With PBEsol ΔSCF on r²SCAN+rVV10 geometries, we obtain for a surface Hf atom (bonded to 5 O, and to O of the adsorbate; 0.8 Å below the adsorbate-free surface's top heavy atom) beside intact adsorbed MeOH on bare m-HfO₂(001) surface (coverage 0.95 per nm²) (remark: its lab check passed, but had no case like this; the surface is metastable, as it has a lower form; at best metastable, as a reacted form is lower; less sure for a transition metal in a compound) a Hf 4f7/2 relative binding energy (substrate line set to zero) of 0.12 eV.